Computed values

At the ωB97M-V/C-PCM//B3LYP-D4 with no outer waters and a literature proton hydration energy level, the acid dissociation [MoO2(H2PO4)2(H2O)2] ⇌ [MoO2(H2PO4)2(OH)(H2O)]⁻ + H⁺ in water (ligand, in any protonation state: phosphate) (remark: the same calculation in ωB97M-V/SMD missed its lab check) shows a dissociation constant (pKa, 25 °C) of -8.5.

At the PBE0-D3(BJ)/SMD//B3LYP-D4 with 12 explicit outer waters level, the acid-base equilibrium Ag(H2O)4⁺ = Ag(OH)(H2O)⁰ + 2 H2O + H⁺ in aqueous medium (remark: the same calculation in ωB97M-V/SMD missed its lab check; the method's mean absolute error on like measurements is 2.2 log units) shows a dissociation constant (pKa, 25 °C) of 9.7.

According to r2SCAN-D4/SMD//B3LYP-D4 with no outer waters and a literature proton hydration energy, the uptake of one H2O molecule by [Si(C2H3O2)(OH)3](aq) yielding [Si(C2H3O2)(OH)4]⁻(aq) plus H⁺(aq) (ligand, in any protonation state: acetate) (remark: the same calculation in ωB97M-V/SMD missed its lab check; the method's mean absolute error on like measurements is 4.0 log units) has a dissociation constant (pKa, 25 °C) of 8.6.

According to r2SCAN-D4/SMD//B3LYP-D4 with no outer waters and a literature proton hydration energy, the formation of neutral [CoF(OH)(H2O)4] and H⁺ from the [CoF(H2O)5]⁺ cation in water (remark: the same calculation in ωB97M-V/SMD missed its lab check; the method's mean absolute error on like measurements is 4.0 log units) has a dissociation constant (pKa, 25 °C) of 11.6.

According to LC-ωPBE-D3(BJ)/SMD//B3LYP-D4 with no outer waters and a literature proton hydration energy, the aqueous equilibrium [Zn(H2O)6]²⁺ ⇌ [Zn(OH)(H2O)5]⁺ + H⁺ (remark: the same calculation in ωB97M-V/SMD missed its lab check; the method's mean absolute error on like measurements is 4.1 log units) has a dissociation constant (pKa, 25 °C) of 10.7.

At the r2SCAN-D4/SMD//B3LYP-D4 with 12 explicit outer waters level, the aqueous-phase deprotonation [Fe(C2H3N3)(H2O)5]³⁺ → [Fe(C2H3N3)(OH)(H2O)4]²⁺ + H⁺ (ligand, in any protonation state: 1,2,4-triazole) (remark: the same calculation in ωB97M-V/SMD missed its lab check; the method's mean absolute error on like measurements is 2.6 log units) shows a dissociation constant (pKa, 25 °C) of 0.0.

At the ωB97M-V/SMD//B3LYP-D4 with 12 explicit outer waters level, the aqueous equilibrium [Ce(HO2)(H2O)7]³⁺ ⇌ [Ce(O2)(H2O)6]²⁺ + H2O + H⁺ (ligand, in any protonation state: peroxide) (remark: this method missed its lab check; the method's mean absolute error on like measurements is 1.6 log units) shows a dissociation constant (pKa, 25 °C) of 1.8 and a ΔG° of reaction at 25 °C of 10.3 kJ mol⁻¹.

According to r2SCAN-D4/SMD//B3LYP-D4 with no outer waters and a literature proton hydration energy, the acid–base equilibrium [Ni(NH3)3(H2O)3]²⁺ ⇌ H⁺ + [Ni(NH3)3(OH)(H2O)2]⁺ in aqueous medium (remark: the same calculation in ωB97M-V/SMD missed its lab check; the method's mean absolute error on like measurements is 4.0 log units) has a dissociation constant (pKa, 25 °C) of 13.0.

According to PBE0-D3(BJ)/SMD//B3LYP-D4 with 12 explicit outer waters, the aqueous equilibrium [GeF4(OH)(H2O)]⁻ ⇌ [GeF4(OH)2]²⁻ + H⁺ (remark: the same calculation in ωB97M-V/SMD missed its lab check; the method's mean absolute error on like measurements is 2.2 log units) has a dissociation constant (pKa, 25 °C) of 4.8.

At the ωB97M-V/SMD//B3LYP-D4 with no outer waters and a literature proton hydration energy level, the dissociation of C2HF3O2 into H⁺ and C2F3O2⁻ in aqueous solution (ligand, in any protonation state: trifluoroacetate) (remark: this method missed its lab check; the method's mean absolute error on like measurements is 3.0 log units) shows a dissociation constant (pKa, 25 °C) of -2.9 and a ΔG° of reaction at 25 °C of -16.5 kJ mol⁻¹.

According to ωB97M-V/SMD//B3LYP-D4 with no outer waters and a literature proton hydration energy, the formation of neutral [Zn(H3SiO4)(OH)(H2O)4] and H⁺ from the [Zn(H3SiO4)(H2O)5]⁺ cation in water (ligand, in any protonation state: silicate) (remark: this method missed its lab check; the method's mean absolute error on like measurements is 4.1 log units) has a dissociation constant (pKa, 25 °C) of 8.3 and a ΔG° of reaction at 25 °C of 47.5 kJ mol⁻¹.

At the r2SCAN-D4/SMD//B3LYP-D4 with no outer waters and a literature proton hydration energy level, the reaction [VOCl2(OH)(H2O)2] ⇌ [VO2Cl2]⁻ + 2 H2O + H⁺ in aqueous solution (remark: the same calculation in ωB97M-V/SMD missed its lab check; the method's mean absolute error on like measurements is 4.0 log units) shows a dissociation constant (pKa, 25 °C) of -7.2.

According to r2SCAN-D4/SMD//B3LYP-D4 with no outer waters and a literature proton hydration energy, the formation of neutral [Sn(OH)4(H2O)2] and H⁺ from the [Sn(OH)3(H2O)3]⁺ cation in water (remark: the same calculation in ωB97M-V/SMD missed its lab check; the method's mean absolute error on like measurements is 4.0 log units) has a dissociation constant (pKa, 25 °C) of 0.3.

According to ωB97M-V/SMD//B3LYP-D4 with no outer waters and a literature proton hydration energy, the aqueous deprotonation with ligand loss [Fe(C6H6O7)(H2O)4]⁺ → [Fe(C6H5O7)(H2O)3] + H2O + H⁺ (ligand, in any protonation state: citrate) (remark: this method missed its lab check; the method's mean absolute error on like measurements is 4.1 log units) has a dissociation constant (pKa, 25 °C) of -3.3 and a ΔG° of reaction at 25 °C of -19.0 kJ mol⁻¹.

According to ωB97M-V/SMD//B3LYP-D4 with 12 explicit outer waters plus a DLPNO-CCSD(T) correction found without them, the acid dissociation [VOF(OH)2] ⇌ [VO2F(OH)]⁻ + H⁺ in water (remark: the same calculation in ωB97M-V/SMD missed its lab check; the method's mean absolute error on like measurements is 1.9 log units; a large T1 diagnostic; a species often fell apart among outer waters) has a dissociation constant (pKa, 25 °C) of -2.0.

At the r2SCAN-D4/SMD//B3LYP-D4 with no outer waters and a literature proton hydration energy level, the uptake of one H2O molecule by [BF(OH)2](aq) yielding [BF(OH)3]⁻(aq) plus H⁺(aq) (remark: the same calculation in ωB97M-V/SMD missed its lab check; the method's mean absolute error on like measurements is 4.0 log units) shows a dissociation constant (pKa, 25 °C) of 6.5.

At the r2SCAN-D4/SMD//B3LYP-D4 with no outer waters and a literature proton hydration energy level, the acid–base equilibrium [HfF(OH)(H2O)5]²⁺ ⇌ H⁺ + [HfF(OH)2(H2O)4]⁺ in aqueous medium (remark: the same calculation in ωB97M-V/SMD missed its lab check; the method's mean absolute error on like measurements is 4.0 log units) shows a dissociation constant (pKa, 25 °C) of -0.2.

According to ωB97M-V/SMD//B3LYP-D4 with 12 explicit outer waters plus a DLPNO-CCSD(T) correction found without them, H⁺ dissociation from aqueous [VO(O2)(OH)2]⁻ to form [VO2(O2)(OH)]²⁻ (ligand, in any protonation state: peroxide) (remark: the same calculation in ωB97M-V/SMD missed its lab check; the method's mean absolute error on like measurements is 1.9 log units; a large T1 diagnostic) has a dissociation constant (pKa, 25 °C) of 5.8.

At the ωB97M-V/SMD//B3LYP-D4 with 12 explicit outer waters level, the formation of neutral [AuCl2(OH)(H2O)] and H⁺ from the [AuCl2(H2O)2]⁺ cation in water (remark: this method missed its lab check; the method's mean absolute error on like measurements is 1.6 log units) shows a dissociation constant (pKa, 25 °C) of 0.0 and a ΔG° of reaction at 25 °C of 0.2 kJ mol⁻¹.

At the r2SCAN-D4/SMD//B3LYP-D4 with no outer waters and a literature proton hydration energy level, the acid–base equilibrium [Co(C2H7NO)(H2O)4]²⁺ ⇌ H⁺ + [Co(C2H7NO)(OH)(H2O)3]⁺ in aqueous medium (ligand, in any protonation state: ethanolamine) (remark: the same calculation in ωB97M-V/SMD missed its lab check; the method's mean absolute error on like measurements is 4.0 log units) shows a dissociation constant (pKa, 25 °C) of 8.8.

According to PBE0-D3(BJ)/SMD//B3LYP-D4 with 12 explicit outer waters, the aqueous deprotonation with ligand loss [Ga(OH)2(H2O)4]⁺ → [Ga(OH)3(H2O)2] + H2O + H⁺ (remark: the same calculation in ωB97M-V/SMD missed its lab check; the method's mean absolute error on like measurements is 2.2 log units) has a dissociation constant (pKa, 25 °C) of 2.9.

At the ωB97M-V/SMD//B3LYP-D4 with 12 explicit outer waters level, the aqueous deprotonation with ligand loss [Y(HO2)2(H2O)5]⁺ → [Y(HO2)2(OH)(H2O)3] + H2O + H⁺ (ligand, in any protonation state: peroxide) (remark: this method missed its lab check; the method's mean absolute error on like measurements is 1.6 log units) shows a dissociation constant (pKa, 25 °C) of 8.5 and a ΔG° of reaction at 25 °C of 48.3 kJ mol⁻¹.

According to LC-ωPBE-D3(BJ)/SMD//B3LYP-D4 with no outer waters and a literature proton hydration energy, the aqueous-phase deprotonation [Al(NH2OH)(H2O)5]³⁺ → [Al(NH2OH)(OH)(H2O)4]²⁺ + H⁺ (ligand, in any protonation state: hydroxylamine) (remark: the same calculation in ωB97M-V/SMD missed its lab check; the method's mean absolute error on like measurements is 4.1 log units) has a dissociation constant (pKa, 25 °C) of -1.1.

At the PBE0-D3(BJ)/SMD//B3LYP-D4 with 12 explicit outer waters level, the acid dissociation [Ge(C2H4NO2)(OH)3(H2O)] ⇌ [Ge(C2H4NO2)(OH)4]⁻ + H⁺ in water (ligand, in any protonation state: glycinate) (remark: the same calculation in ωB97M-V/SMD missed its lab check; the method's mean absolute error on like measurements is 2.2 log units) shows a dissociation constant (pKa, 25 °C) of 3.5.

According to r2SCAN-D4/SMD//B3LYP-D4 with 12 explicit outer waters, the acid–base equilibrium [Co(C2H3N3)(H2O)5]²⁺ ⇌ H⁺ + [Co(C2H2N3)(H2O)5]⁺ in aqueous medium (ligand, in any protonation state: 1,2,4-triazole) (remark: the same calculation in ωB97M-V/SMD missed its lab check; the method's mean absolute error on like measurements is 2.6 log units) has a dissociation constant (pKa, 25 °C) of 4.0.

According to r2SCAN-D4/SMD//B3LYP-D4 with no outer waters and a literature proton hydration energy, the aqueous equilibrium C3H6O3 ⇌ C3H5O3⁻ + H⁺ (ligand, in any protonation state: L-lactate) (remark: the same calculation in ωB97M-V/SMD missed its lab check; the method's mean absolute error on like measurements is 3.4 log units) has a dissociation constant (pKa, 25 °C) of 5.1.

According to r2SCAN-D4/SMD//B3LYP-D4 with 12 explicit outer waters, the reaction [Ce(C2HO4)(H2O)7]²⁺ ⇌ [Ce(C2O4)(H2O)6]⁺ + H2O + H⁺ in aqueous solution (ligand, in any protonation state: oxalate) (remark: the same calculation in ωB97M-V/SMD missed its lab check; the method's mean absolute error on like measurements is 2.6 log units; Ce's f orbital was held fixed, which can move it by several kJ/mol) has a dissociation constant (pKa, 25 °C) of 0.0.

At the r2SCAN-D4/SMD//B3LYP-D4 with 12 explicit outer waters level, the aqueous-phase deprotonation [Co(H2O)6]³⁺ → [Co(OH)(H2O)5]²⁺ + H⁺ (remark: the same calculation in ωB97M-V/SMD missed its lab check; the method's mean absolute error on like measurements is 2.6 log units) shows a dissociation constant (pKa, 25 °C) of -1.1.

At the PBE0-D3(BJ)/SMD//B3LYP-D4 with 12 explicit outer waters level, the aqueous equilibrium C4H6O6 ⇌ C4H5O6⁻ + H⁺ (ligand, in any protonation state: L-tartrate) (remark: the method's mean absolute error on like measurements is 1.6 log units) shows a dissociation constant (pKa, 25 °C) of 1.0.

According to ωB97M-V/SMD//B3LYP-D4 with 12 explicit outer waters, the formation of neutral [In(OH)3(H2O)3] and H⁺ from the [In(OH)2(H2O)4]⁺ cation in water (remark: this method missed its lab check; the method's mean absolute error on like measurements is 1.6 log units) has a dissociation constant (pKa, 25 °C) of 7.7 and a ΔG° of reaction at 25 °C of 44.1 kJ mol⁻¹.

According to r2SCAN-D4/SMD//B3LYP-D4 with no outer waters and a literature proton hydration energy, the aqueous equilibrium HI ⇌ I⁻ + H⁺ (remark: the same calculation in ωB97M-V/SMD missed its lab check; the method's mean absolute error on like measurements is 3.4 log units) has a dissociation constant (pKa, 25 °C) of -7.6.

At the ωB97M-V/SMD//B3LYP-D4 with no outer waters and a literature proton hydration energy level, the formation of neutral [FeF2(OH)(H2O)3] and H⁺ from the [FeF2(H2O)4]⁺ cation in water (remark: this method missed its lab check; the method's mean absolute error on like measurements is 4.1 log units) shows a dissociation constant (pKa, 25 °C) of 1.7 and a ΔG° of reaction at 25 °C of 9.5 kJ mol⁻¹.